formula & space group & method & depth of absorption at 30.4 nm by TDDFT [nm] & depth of absorption at 58.4 nm by TDDFT [nm] & reflectance at 30.4 nm by TDDFT [%] & reflectance at 58.4 nm by TDDFT [%] \\
\hline
Ca2CoIrO6 & P21/c & r2SCAN meta-GGA & 11.0 & 7.9 & 3.35 & 8.2 \\